HfO2(-111) (monoclinic, hydroxylated, 2.3 terminal OH nm⁻² + 2.3 bridging OH nm⁻²), Cl atom (bonded to Al, and to Hf of the surface; accepting an H bond from O) of intact adsorbed AlMeCl2, surface coverage 0.76 nm⁻² by HSE06 ΔSCF on r2SCAN+rVV10 geometries (remark: not checked against measurements; a bond of the surface opens) → core-level Cl 2p3/2 binding-energy shift (relative to Cl bonded to Al in gaseous AlMeCl2) -1.70 eV